First-principles data

Hf2NbAl (Cmcm, no. 63), uniaxial strain ∥ [001]: -2% by HSE06 => mean atomic volume 19.3 Å³/atom